Calculated properties

At the HSE06, on r2SCAN+rVV10's cells level, alpha-rubidium azide in I4/mcm shows a strain-induced change in E_g (HSE06, 1% in-plane tension) of 25.5 meV.